Calculated properties

orthorhombic CuAgZnBr4 in P222 by PET-OMat-S+D3(BJ) (machine-learned potential) → ΔE_f -0.70 eV atom⁻¹